| Formula | Symmetry | Method | Magnetic moment per atom [μB per atom] |
|---|---|---|---|
| Zr2Ta3C4O | R-3m | r²SCAN | 0.00 |
| MoBSe3 | P-3m1 | r2SCAN+rVV10 | 0.00 |